Computed values

Crystal	Symmetry	Theory	Volume [Å³ per atom]
Nb7Mo5	P4/mmm	r2SCAN meta-GGA	16.9